Formula & Space group & Functional & Result \\
\hline
Y3Ru2Au & P4/mmm & r2SCAN & average Bader charge of Y 1.57 e; average Bader charge of Ru -1.65 e; average Bader charge of Au -1.40 e \\
Sr₂Ir₃PdSi₄ & P-4m2 & r2SCAN & unsigned quadrupole coupling constant (QCC) of Pd 132 MHz; highest ν_NQR(Pd) 39.6 MHz \\